anatase titanium dioxide, zinc atom occupying a titanium lattice site (Zn_{Ti}), net spin 1 μB at charge +1 and 0 μB at charge 0 by r2SCAN meta-GGA (remark: the same atoms are lower as another defect) → mass-weighted structural difference ΔQ = (Σ mi ΔR_i²)^½ between charge states +1 and 0 2.31 amu^½ Å, maximum atomic displacement between charge states +1 and 0 0.18 Å
bare Cu(110), Cl atom (in Cl4Mo; bonded to Mo, and to Cu of the surface; one of 2 alike) of the adsorbed product of the step MoCl5 → MoCl4* + Cl*, coverage 0.93 per nm² by PBEsol ΔSCF on r2SCAN+rVV10 geometries (remark: its lab check passed, but had no case like this; the product may have lower forms) → Cl 2p3/2 binding energy (referenced to the Fermi level, calibrated to one measured line) 198.57 eV
bare (110)-oriented tantalum surface, ordered monolayer of the carboxylic acid C12H25NO2 (R-COOH → RCOO* + ½ H2, R = 11-aminoundecyl), 3.72 molecules per nm², 2 per cell by rev-vdW-DF2 (remark: a carboxylate has bent over, and binds through its carbon too) → number of tail bonds in the gauche conformation 0 per cell, average number of bonds to the surface 7.5 per molecule, average distance from the adsorbate's O to the surface Ta atoms it is bonded to 2.18 Å, average distance from the adsorbate's C to the surface Ta atoms it is bonded to 2.54 Å
alpha-quartz SiO2 (P3221), Hf on Si's site next to interstitial Li, charge 0, spin 1/2, about C2 symmetry, nucleus: O with 1 Si at 1.59 Å, 1 Li at 1.82 Å and 1 Hf at 2.04 Å, 2.04 Å from the atom with the most spin, mean of 2 alike by HSE06 hybrid DFT (remark: this charge is never the stable one) → p-orbital spin population in the atom's PAW sphere 0.014 electrons
amorphous gallium-zinc oxide (1:2 Ga:Zn), O atom (neighbours Zn at 1.91 Å (which has 4 O), Zn at 1.91 Å (4 O), Zn at 1.95 Å (4 O)), defect-free, quenched sample 4 by LAK ΔSCF on r2SCAN geometries (remark: not checked against measurements; a learned potential made the glass) → O 1s XPS binding energy shift vs. the mean over O atoms in the defect-free film -0.83 eV
4H-SiC(000-1) with one H per top C atom, after an uptake of 4.1 H nm⁻², removal of one surface atom as SiH4(g), 0.98 nm² cell by RPBE//r2SCAN+rVV10 (remark: not checked against measurements; a rebuilt layer, which a real surface needn't reach; an upper bound; on the hexagonally stacked one of this polytype's two terraces) → energy required for removal at the least strongly held site found, any ligands being taken from the surface 4.32 eV
ordered Hf0.5Zr0.5O2 (Pc, monoclinic), platinum atom occupying a hafnium lattice site (Pt_{Hf}), polar orthorhombic phase, Hf and Zr in alternate (001) planes, charge -3, spin 1/2, about C1 symmetry, nucleus: Hf with 7 O at 1.99 to 2.29 Å, 3.21 Å from the atom with the most spin by HSE06 hybrid DFT (remark: hardly checked against measurements for such a metal; this charge is never the stable one; the isotropic part lacks core polarization) → principal component of A(¹⁷⁷Hf) with the smallest absolute value -3.64 MHz, hafnium-177 hyperfine interaction tensor eigenvalue with the middle absolute value -3.93 MHz, ¹⁷⁷Hf HFC principal value Aii (greatest in magnitude) -4.58 MHz
Rh(111)/Pca2_1-Hf0.5Zr0.5O2(111)/Rh(111) junction in short circuit, 6 cation planes thick, ordered alloy, fcc Rh strained to fit the film, abrupt single-domain model, polarization counted from cubic fluorite, with 1/2 H added for each outermost cation at its top interface, polarized toward the top interface by TASK on r2SCAN+rVV10 geometries (remark: the same calculation in HSE06 missed its lab check) → n-type Schottky barrier with polarisation pointing away from the interface 2.46 eV, electron barrier height for polarization directed toward the interface 2.57 eV, hole injection barrier at the electrode from which the polarization points away 2.86 eV, Schottky barrier for holes ΦBp (P toward the contact) 2.76 eV
Rh(111) with no preadsorbed species, band of the symmetric N-C stretch of CH3 bonded to N (one mode per cell) at the reacting site before the step NMe2* + H* → HNMe2 (earlier: HNMe2 dissociates at a bond to H), 1.0 nm² cell by rev-vdW-DF2 (remark: such values missed their lab check in r2SCAN+rVV10) → harmonic normal-mode frequency 896 cm^-1
an extra Sn atom in silicon-rich hydrogenated amorphous silicon nitride (SiN:H) with 13% H, charge 0, mean over cells' lowest sites by HSE06 on r2SCAN geometries (remark: not checked against measurements; the glass is a bond-switching model) → formation energy with μ_Sn set to the energy of an isolated Sn atom -1.32 eV
amorphous In2O3, O atom (bonded to 3 In; 3.31 Å from the defect) at interstitial H (charge -1; as a hydroxyl; nearest metals In at 2.5 Å, In at 2.6 Å, In at 2.7 Å, In at 2.9 Å and In at 3.0 Å) by HSE06 on r2SCAN geometries (remark: such values missed their lab check; a learned potential made the glass; it may ionize in a larger cell; metals trap two of the electrons, and in HSE06 such forms are almost never as stable as charge +1) → ¹⁷O quadrupolar coupling constant C_Q 4.17 MHz
a 3-atom Al cluster on hydroxylated monoclinic HfO2(-111), with 2.3 terminal OH and 2.3 bridging OH per nm², unreacted with the surface by GGA-PBEsol (remark: the same calculation in r2SCAN+rVV10 missed its lab check; rests on an intact structure that is metastable against reacting with the surface) → energy change on going from the flat-lying to the heaped or upright form 0.08 eV
polar orthorhombic (Pca21) ZrO2 with Se on 6.25% of the anion sites, stress-free, Zr32O60Se4 cell, uniform polarization reversal with oxygen crossing the cation planes, through Pbcm by GGA-PBEsol (remark: not checked against measurements) → ΔEsw (switching barrier) 68.7 meV per formula unit, energy of the switched state referenced to the as-built state, dopants staying on the same sites -0.4 meV per formula unit, spontaneous polarization Ps (half the switched charge along c) 55.8 μC/cm²
beta-silicon nitride, silver atom occupying a silicon lattice site (Ag_{Si}), charge -2, spin 1/2, about Cs symmetry, nucleus: Si with 4 N at 1.66 to 1.75 Å, 3.13 Å from the atom with the most spin by HSE06 hybrid DFT → net spin within the atom's Voronoi cell 0.003 electrons, local s-channel spin population (PAW-sphere projection) -0.001 electrons, p-orbital spin population in the atom's PAW sphere -0.001 electrons, Nd↑ − Nd↓ in the atom's PAW sphere 0.004 electrons
Si0.5Ge0.5(100), with OH on each dimer's Si and H on its Ge, on alternate sides of the row, etch step (*Ge)2(*GeH)Si(OH) + HBr(g) → (*Ge)(*GeH)SiBr(OH) + *GeH (HBr breaking the Si-Ge back bond), at the Si that starts bonded to O at 1.66, Ge at 2.39, Ge at 2.39 and Ge at 2.46 Å, whose 2.39 Å bond breaks, 1.22 nm² cell by r2SCAN+rVV10 (remark: one random arrangement of the alloy) → ΔZPE‡ (relative to the adsorbed state) -0.01 eV, ΔZPE (separated reactants → TS) 0.05 eV, zero-point contribution to the adsorption energy of the reactant 0.06 eV, ZPE correction to the reaction energy (separated reactants → product) 0.06 eV
α-Al2O3 (R-3c), C on O's site next to Si on Al's site, charge +2, spin 1/2, about C1 symmetry, nucleus: Al with 6 O at 1.83 to 2.01 Å, 2.95 Å from the atom with the most spin by HSE06 hybrid DFT → e²qQ/h of ²⁷Al 5.78 MHz, electric field gradient asymmetry parameter 0.54, net spin within the atom's Voronoi cell 0.006 electrons, local s-channel spin population (PAW-sphere projection) 0.002 electrons, p-orbital spin population in the atom's PAW sphere 0.003 electrons, Nd↑ − Nd↓ in the atom's PAW sphere 0.001 electrons
lone tin atom on a free-standing one-layer 1H-WS2 membrane with a small pore of two neighbouring missing S columns, where it lands by r2SCAN+rVV10 → shortest Sn–S distance d_min 2.85 Å
H⁺ release from aqueous [Ba(C2H3O2)(H2O)8]⁺ yielding dissolved [Ba(C2H3O2)(OH)(H2O)4] plus 3 H2O, ligand, in any protonation state: acetate by ωB97M-V/C-PCM//B3LYP-D4 with no outer waters and a literature proton hydration energy (remark: the same calculation in ωB97M-V/SMD missed its lab check) → −log Ka at 25 °C 17.8
amorphous indium-gallium oxide (1:1 In:Ga), O atom (bonded to 1 In and 3 Ga at 1.84 to 2.23 Å), defect-free, quenched sample 8 by HSE06 on r2SCAN geometries (remark: such values missed their lab check; a learned potential made the glass) → ¹⁷O quadrupolar coupling constant C_Q 1.75 MHz
amorphous In-Ga oxide (In:Ga = 3:1), O atom (bonded to 2 In and 1 Ga; 2.94 Å from the defect) at an O vacancy holding one H (charge +1; as H on metal; the missing O was bonded to 3 In and 1 Ga; nearest metals In at 2.1 Å, In at 2.1 Å, Ga at 2.4 Å, In at 2.6 Å and In at 3.6 Å) by LAK on r2SCAN geometries (remark: such values missed their lab check; a learned potential made the glass) → ¹⁷O quadrupolar coupling constant C_Q 4.06 MHz
cubic titanium nitride (Fm-3m, cubic), freestanding 1.06 nm thick membrane with (100) surface orientation, made, 5 atomic layers, with 5.6 Cl atoms/nm² adsorbed in an ordered layer on the top face, 300 K, current along [001] by PBEsol on rescaled r2SCAN geometries (remark: not checked against measurements) → ballistic conductance per unit width 13.9 G₀/nm, Sharvin conductance per unit cross section GSh/A 1.03 ×10¹⁵ S/m², per-area ballistic conductance ratio (G/A)/(G/A)_bulk 0.905, conductivity relative to bulk at the same constant relaxation time 0.780, G_bal/G_bal,clean along the same crystal direction 0.858
a-HfAl2O5, reaction Hf-O + HCl → Hf-Cl + H-O of one molecule with one Hf-O bond, mean over 3 typical bonds by r2SCAN+rVV10 (remark: this method missed its lab check on reaction energies; a learned potential made the glass; the search is unsure in glasses with a metal; many such bonds gave no path; at some sites the attacked bond doesn't fully break) → energy of the product minus that of the free molecule plus the empty glass 1.62 eV
the reaction SiI2CH3* → SiICH3* + I* on Si-terminated HfSi(210) (axes b < c < a) by harmonic transition-state theory on r2SCAN+rVV10//rev-vdW-DF2 (remark: the same calculation in rev-vdW-DF2 missed its lab check on barriers) → lg(k_fwd/s⁻¹) at 200 °C 12.1, lg(k_fwd/s⁻¹) at 300 °C 12.2, lg(k_fwd/s⁻¹) at 400 °C 12.3, base-10 logarithm of the per-site reverse rate constant in s⁻¹ at 300 °C and unit coverages 10.7
iPrOH adsorbed on hydroxylated β-Ga2O3(010), with 5.8 terminal OH and 5.8 bridging OH per nm², coverage 0.73 per nm², intact by RPBE-D3//r2SCAN+rVV10 (remark: not checked against measurements) → E_slab+ads − E_slab − E_ads,free -0.89 eV
amorphous indium-zinc oxide (5:1 In:Zn), O atom (bonded to 4 In; 3.06 Å from the defect) at an O vacancy (charge 0; the missing O was bonded to 4 In; nearest metals In at 1.9 Å, In at 2.3 Å, In at 2.5 Å, In at 2.7 Å and Zn at 3.1 Å) by HSE06 on r2SCAN geometries (remark: such values missed their lab check; a learned potential made the glass; it may ionize in a larger cell) → ¹⁷O quadrupolar coupling constant C_Q 2.25 MHz
diamond cubic Si (Fd-3m), In on Si's site next to interstitial O, net spin 0 μB at charge +1 and 1 μB at charge 0 by HSE06 hybrid DFT → charge-state transition level (+/0) referenced to the VBM 0.11 eV, donor ionization energy (+/0) 1.03 eV
baddeleyite (zirconia), chlorine-tantalum pair (Cl_{O}–Ta_{Zr}), charge 0, spin 1, on the O site with 3 Zr at a mean 2.09 Å, about C1 symmetry, nucleus: Ta with 6 O at 2.10 to 2.22 Å and 1 Cl at 2.36 Å, part of the defect and with the most spin by PBEsol on HSE06 geometries (remark: transition-metal guests' couplings missed their lab check; much of the isotropic part may be the PAW potential's error; the PAW potential made test molecules' isotropic parts too large; the orbital term is left out, and may be large; the isotropic part lacks core polarization) → isotropic hyperfine interaction parameter for tantalum-181 -202 MHz
amorphous Hf2Si2O5N2, reaction Si-O + NH3 → Si-NH2 + H-O of one molecule with one Si-O bond, at one 1.59 Å bond picked for a low transition state, with the attacked Si bonded to 3 O and 1 N, and the leaving O to 1 Si and 1 Hf at an angle of 132° to the bond by PBE0-D3(BJ) on r2SCAN+rVV10 geometries (remark: barely checked against measurements; a learned potential made the glass; other bonds change too; probably about 0.2 eV too low, to judge by coupled cluster on molecules; the search is unsure in glasses with a metal; the highest of 3 saddles; includes the molecule's move from another atom, where it may react more easily) → barrier height from the molecule's lowest-energy configuration adjacent to the bond 1.88 eV
amorphous gallium-zinc oxide (5:1 Ga:Zn), Ga atom (bonded to 5 O at 1.88 to 2.06 Å), defect-free, quenched sample 3 by HSE06 on r2SCAN geometries (remark: such values missed their lab check; a learned potential made the glass) → C_Q (e²qQ/h) of ⁷¹Ga 20.8 MHz
MgO (Fm-3m), Al on Mg's site next to a vacancy of Mg, in its lowest form at each charge by HSE06 hybrid DFT (remark: not checked against measurements) → relaxation volume for q = -1, EF at the VBM -2.2 Å3, Ω_rel for q = -1 with EF at the conduction-band minimum -12.5 Å3, lower bound over defect orientations of the formation energy change per unit tensile biaxial strain in the (001) plane, charge -1, Fermi level at VBM 26 meV/%, biaxial strain coefficient of the defect formation energy ((001) plane, tensile positive), highest value over all orientations, charge state -1, Fermi energy at the valence-band edge 41 meV/%, strain sensitivity of the defect formation energy under [110] uniaxial tensile stress, signed minimum over orientations (q = -1, Fermi level at VBM) 5 meV/%, upper limit over orientations of the formation energy vs. tensile strain slope, uniaxial stress along [110], charge -1, Fermi energy at the valence band edge 34 meV/%
an O vacancy near the interface of SiO2 on Si0.75Ge0.25(110) strained to Si, 2.6 Å into the amorphous SiO2 from interface 2, at a site bonded to 2 Si by HISS (remark: one site in one model; shallow levels aren't counted) → sole stable charge state within the Si0.75Ge0.25 band gap 0.00 e
(110) surface of molybdenum with a 2×1 superstructure of oxygen in threefold hollows at half-monolayer coverage, C atom (in C12H27HfO3; bonded to O and 3 C; one of 3 alike) of reacted Hf(OtBu)4 (split into C12H27HfO3 (on O) and C4H9O (on Mo)), coverage 0.55 per nm² by RPBE ΔSCF on r2SCAN+rVV10 geometries (remark: its lab check passed, but had no case like this; other products may be lower) → C 1s binding energy (referenced to the Fermi level, calibrated to one measured line) 286.34 eV